| formula | space group | case | method | remark | hole effective mass mh* harmonically averaged over directions [m_e] |
|---|---|---|---|---|---|
| monoclinic Cd₄SbB₃O₁₀ | Cm | (010) in-plane biaxial strain of -2% | DFT (PBE) | doubtful | 2.508 |